Computed values

| Compound | Symmetry | Functional | Remark | ΔH<sub>mix</sub> relative to TiTa<sub>2</sub>Mo (Immm) and TiTa<sub>2</sub>W (Immm) [meV/atom] |
|---|---|---|---|---|
| Ti3Ta6MoW2 | Immm | SOGGA | doubtful: it includes the strain energy of another functional's geometry | 0.452 |